H-decorated O vacancy near the interface of amorphous HfO2 on amorphous SiO2 (interface model 2), distance from interface 1 into the amorphous HfO2: 1.0 Å by HSE06 (remark: one site in one model; not checked against measurements) => binding energy (positive if bound) relative to a free H atom (charge +1 before and after) 3.75 eV, binding energy (positive if bound) relative to a free H atom (Fermi level at the CBM of amorphous HfO2) 2.06 eV
O on N's site with added H near the interface of Al2O3 on GaN(0001), 4.1 Å into the GaN from interface 1, the Ga face, (0001), of GaN against Al2O3 by HISS (remark: one site in one model; the passivant doesn't stay bonded at the defect; not checked against measurements) => binding energy (positive if bound) relative to a free H atom (Fermi level at the CBM of GaN) 1.97 eV
Pt on Si's site with added H near the interface of SiO2 on Si(001), 3.6 Å into the Si from interface 1 by r2SCAN (remark: one site in one model; not checked against measurements) => binding energy (positive if bound) relative to a free H atom (Fermi level at the CBM of Si) 2.50 eV
O on N's site with added H near the interface of Si3N4 on the polar faces of GaN, 1.4 Å into the GaN from its (0001) gallium-face interface with Si3N4 (interface 1) by HISS (remark: one site in one model; its depth differs with its charge; not checked against measurements) => binding energy (positive if bound) relative to a free H atom (Fermi level at the VBM of GaN) 4.87 eV, binding energy (positive if bound) relative to a free H atom (Fermi level at mid-gap of GaN) 2.84 eV